Computed values

Q: What does RPBE give for S diffusion along the fcc Cu Σ3[1$\bar{1}$0](111) STGB (remark: the same calculation in r2SCAN missed its lab check)?
A: The activation energy including any defect formation (along [1-10]) is 1.27 eV, the activation energy including any defect formation (along [11-2]) is 1.27 eV, the activation energy in the easiest direction minus the bulk's is -0.01 eV and the activation energy in the easiest direction minus the bulk's, plus the segregation energy is -0.02 eV.